monoclinic Cu2CdO4 in P2/c, no. 13
functional: r²SCAN
enthalpy of formation: -0.77 eV/atom